Calculated properties

Crystal & Functional & Result \\
\hline
MoC/HfO$_2$ (2.4 nm)/SiO$_2$ (0.7 nm) stack with 1 Al in the cap plane, 3 vacancies in the oxygen plane and 4 vacancies in the contact plane & our DFT code (PBE) & threshold voltage 0.684 V; log10 of the gate leakage -9.32 A/cm²; channel charge 0.397 10¹²/cm²; effective work function 4.90 eV; work of separation 7.35 J/m² \\
TiC-gated stack of 1.8-nm-thick HfO$_2$ on 0.7-nm-thick SiO$_2$ whose oxygen layer contains 3 N and whose contact plane contains 3 Al and 1 Ga & our DFT code (PBE) & threshold voltage 0.606 V; log10 of the gate leakage -5.64 A/cm²; effective work function 4.81 eV; work of separation 5.71 J/m² \\
TiN/2.9 nm HfO$_2$/0.4 nm SiO$_2$ gate stack (cap plane: 1 Al + 1 Y, contact plane: 1 Mo + 1 Pt) & our DFT code (LDA) & threshold voltage 0.100 V; log10 of the gate leakage -6.14 A/cm²; channel charge 10.0 10¹²/cm²; effective work function 4.31 eV; work of separation 7.57 J/m² \\
HfN-gated HfO$_2$/SiO$_2$ stack (t_HfO$_2$ = 2.83 nm, t_SiO$_2$ = 0.5 nm, Al ×1 in cap plane, C ×2 and N ×1 in O plane) & drift-diffusion with the PBEsol/HSE06 barrier & threshold voltage 0.404 V; channel charge 4.24 10¹²/cm² \\
TaC on 2.5 nm HfO2 and 0.5 nm SiO2, oxygen plane with 3 C, contact plane with 2 W & VASP (PBE) & threshold voltage 0.441 V; log10 of the gate leakage -6.70 A/cm²; channel charge 3.93 10¹²/cm²; effective work function 4.65 eV \\
ZrN on 2.3 nm HfO2 and 0.7 nm SiO2, cap plane with 2 Al and 1 Zr, oxygen plane with 3 vacant, contact plane with 4 vacant, second plane with 3 O & our DFT code (LDA) & threshold voltage 0.0989 V; log10 of the gate leakage -5.19 A/cm²; effective work function 4.31 eV; work of separation 6.33 J/m² \\
NbN electrode on HfO$_2$/SiO$_2$ (1.8 nm/1 nm) with 1 cap-plane Sc, 3 oxygen-plane N and 2 of the second-plane sites unoccupied & our DFT code (r2SCAN) & threshold voltage -0.0245 V; log10 of the gate leakage -4.23 A/cm²; effective work function 4.20 eV \\
VN gate on 2.8 nm of HfO$_2$ over 0.4 nm of interfacial SiO$_2$ & our DFT code (LDA) & threshold voltage -0.483 V; log10 of the gate leakage -2.77 A/cm²; effective work function 3.72 eV; work of separation 3.28 J/m² \\
NbC gate on 2.8 nm of HfO$_2$ over 0.4 nm of interfacial SiO$_2$ & our DFT code (LDA) & threshold voltage -0.289 V; log10 of the gate leakage -3.77 A/cm²; effective work function 3.92 eV; work of separation 3.06 J/m² \\
WC-gated stack of 2.8-nm-thick HfO$_2$ on 0.4-nm-thick SiO$_2$ whose oxygen layer contains 1 N and whose contact plane contains 1 Pd and 2 Pt & our DFT code (LDA) & threshold voltage 0.661 V; log10 of the gate leakage -9.18 A/cm²; channel charge 0.748 10¹²/cm²; effective work function 4.87 eV; work of separation 4.72 J/m² \\